r²SCAN run on titanium monosilicide (TiSi) (No. 62), Si-site vacancy (V_Si) (remark: this method missed its lab check on diffusion in compounds; uses lower magnetic states in which it wasn't relaxed) finished: migration barrier along the a axis = 2.91 eV, diffusion activation energy Q along the a axis, defect formation plus migration, stoichiometric composition at 300 °C = 5.23 eV, migration energy along the b axis = 0.79 eV, activation energy for diffusion along b (formation + migration), stoichiometric crystal at 300 °C = 3.10 eV, migration energy Em (∥ c) = 2.91 eV, c-axis diffusion activation energy Q, E_f + Em, stoichiometric composition at 300 °C = 5.23 eV
ωB97X-D3(BJ) run on gas-phase abstraction Ru(cymene)(chd) + OH → Ru(cyclo[C(C(CH3)2)CHCHC(CH3)CHCH])(chd) + H2O, chd: 1,3-cyclohexadiene, cymene: p-cymene finished: activation entropy at 298 K and 1 bar relative to the separated reactants on the doublet surface = -145.7 J/(mol K), ZPE correction to the doublet barrier height measured from the isolated reactants = -3.2 kJ mol⁻¹
r²SCAN run on gallium antimonide (GaSb) (No. 216), copper interstitial at a coherent twin boundary (CTB) lying on (111), ortho-twin, in the +1 charge state (remark: not checked against measurements) finished: minimum segregation energy over sites in the planar fault, for the side of the polar fault on which the defect has the lower energy, negative if bound to the fault = -0.053 eV
r²SCAN run on interstitial Cl in amorphous In-Ga oxide (In:Ga = 2:1), charge -1, as a chloride ion, with Cl bonded to In at 2.51 Å, In at 2.53 Å (remark: a learned potential made the glass) finished: highest local vibrational mode frequency of the defect (harmonic, frozen host) = 270 cm^-1, Bader partial charge on that chlorine = -0.63 e